Calculated properties

When CoNi<sub>5</sub> in P4/mmm is calculated with DFT-PBEsol, the volume is 10.4 Å³ per atom. We ran DFT (LDA) on ZrSnS<sub>4</sub> in C2/c and found that its calculated band gap is 0.63 eV. We ran DFT-HSE06 on Ag substituting for Pd in KNaPdSe2 in Cmc21 (1 in 6) (remark: doubtful: it includes the strain energy of another functional's geometry) and found that its substitution energy is 1.39 eV. We ran DFT-r2SCAN on a boron atom occupying a nitrogen lattice site (site 3 of 3) in Ti<sub>6</sub>CN<sub>5</sub> in P-3m1 (1/20 substitution) and found that its density of states within about 0.4 eV of the Fermi level is 0.372 states/eV per atom. When Mg<sub>2</sub>Cd<sub>2</sub>HgS<sub>5</sub> in Cm is calculated with DFT-r2SCAN, the energy of formation is -1.04 eV per atom. When Sc<sub>5</sub>RhAg<sub>4</sub> in P4/mmm is calculated with DFT-PBEsol (remark: doubtful), the density of states within about 0.2 eV of the Fermi level is 0.849 states/eV per atom. When MgYPd<sub>4</sub>SnPb in C2/m is calculated with SevenNet-0 (machine-learned potential), the volume is 19.2 Å³ per atom. We ran DFT-r2SCAN on a (110)-oriented surface of Zr<sub>2</sub>Cu in I4/mmm (4.5-Å-thick slab) and found that its density of states within about 0.2 eV of the Fermi level is 1.417 states/eV per atom. When a lead atom occupying a bismuth lattice site in Ti<sub>6</sub>ZnBi in Pm-3 (1/4 substitution) is calculated with DFT-HSE06, the density of states within about 0.4 eV of the Fermi level is 1.010 states/eV per atom. We ran DFT-HSE06 on a (010)-oriented surface of Lu<sub>2</sub>Pt in Pnma (4.6-Å-thick slab) (remark: doubtful: it includes the strain energy of another functional's geometry) and found that its surface energy is 0.82 J/m². When Co<sub>3</sub>Ni<sub>2</sub>Ag in P-6m2 is calculated with DFT-r2SCAN (remark: without LO-TO splitting), the top optical phonon is 277 cm⁻¹. We ran HSE12s on a (100)-oriented surface of Al<sub>5</sub>NP<sub>3</sub>As in Imm2 (7.5-Å-thick slab) and found that its electron affinity is 4.01 eV. We ran BLYP on a (11-20)-oriented surface of Nb<sub>2</sub>AuC in R3m (6.2-Å-thick slab) (remark: doubtful: it includes the strain energy of another functional's geometry) and found that its surface energy is 1.85 J/m². We ran TM on a two-dimensional (2D) nanosheet of TiSe<sub>2</sub> in P6<sub>3</sub>/mmc (layer number N = 1) (remark: doubtful) and found that its work function is 5.29 eV. When a (110)-oriented surface of ordered HgSe<sub>0.5</sub>Te<sub>0.5</sub> in Pmn2<sub>1</sub> (8.0-Å-thick slab) is calculated with PET-OMat-S (machine-learned potential), the surface energy is 0.17 J/m². We ran r2SCAN+rVV10 on a neutral vanadium monovacancy in V<sub>3</sub>N<sub>2</sub> in R-3c (supercell of 40 atoms) and found that its density of states within about 0.4 eV of the Fermi level is 0.568 states/eV per atom. When MgLa2Y in C2/m is calculated with MACE-MPA-0 (machine-learned potential), the energy of formation is -0.05 eV per atom. We ran DFT-r2SCAN on a tellurium atom occupying a chlorine lattice site (4-fold site) in KMgCl<sub>3</sub> in P4/mbm (1/24 substitution) and found that its net spin moment of the cell is 1 μB and its largest spin moment on one atom is 0.529 μB. We ran PET-OMat-S (machine-learned potential) on WCo2Ni in I4/mmm and found that its lowest optical phonon at the zone centre (negative if imaginary) is 147.4 cm⁻¹. When a lithium atom occupying a zinc lattice site (next to 4 Ta and 8 Zn) in TaCuZn<sub>2</sub> in P4mm (1/16 substitution) is calculated with DFT-PBEsol, the density of states within about 0.4 eV of the Fermi level is 0.436 states/eV per atom. We ran DD-RSH-CAM on a neutral Si-on-Mg antisite in Mg6SiO8 in Fm-3m (60-atom cell) (remark: doubtful) and found that its calculated widest gap near the Fermi level is 4.769 eV. We ran DFT-r2SCAN on a neutral tantalum monovacancy (next to 4 Ru and 4 Ta) in Ta<sub>3</sub>Ru in Fm-3m (supercell of 32 atoms) and found that its density of states within about 0.4 eV of the Fermi level is 0.731 states/eV per atom. We ran DFT-PBEsol on a neutral Sc vacancy (site 2 of 2) in Sc2Ru4GaAl in P4/mmm (32-atom cell) and found that its density of states within about 0.4 eV of the Fermi level is 0.814 states/eV per atom. We ran DFT-PBEsol on a lithium atom occupying an aluminum lattice site in L21 TiCu<sub>2</sub>Al (1/8 substitution) and found that its lattice constant a is 5.949 Å, its mean distance from the doped site to its 8 nearest neighbours is 2.550 Å and its change in volume per atom is -0.421 %. When a (010)-oriented surface of TiIrZn<sub>2</sub> in P2<sub>1</sub>/m (8.5-Å-thick slab) is calculated with DFT-r2SCAN, the calculated band gap is 0.00 eV. When Ag<sub>2</sub>Te<sub>2</sub>Se in C2/m is calculated with vdW-DF2, the density of states within about 0.2 eV of the Fermi level is 0.545 states/eV per atom. When Cs<sub>2</sub>K<sub>2</sub>Zn<sub>4</sub>SbP<sub>3</sub> in Cm is calculated with DFT-HSE06, the calculated band gap is 0.82 eV. When the (010) surface of NiSnSb in Pmn21 (10.9 Å film) is calculated with DFT-PBEsol, the work function is 4.40 eV. We ran DFT (LDA) on Cu2GeSTe2 in Cm and found that its density of states within about 0.4 eV of the Fermi level is 0.330 states/eV per atom. We ran DFT-PBEsol on a neutral aluminum-on-magnesium antisite defect in MgSc<sub>2</sub>Al<sub>9</sub> in P4/mmm (48-atom simulation cell, with respect to the elemental phases) and found that its defect formation energy is 0.23 eV. We ran TM on a neutral hafnium monovacancy in ScHf<sub>2</sub>Fe<sub>9</sub> in R-3m (36-atom simulation cell, with respect to the elemental phases) (remark: doubtful: it includes the strain energy of another functional's geometry) and found that its defect formation energy is 2.39 eV. We ran DFT-r2SCAN on Pb substituting for Si in Mg2SiO4 in Fd-3m (1 in 8) and found that its calculated widest gap near the Fermi level is 3.174 eV and its calculated gap between filled and empty levels is 3.174 eV. As measured, undoped Mg2SiO4 (forsterite, olivine, Pnma) has a band gap of 8.8 eV (approximate).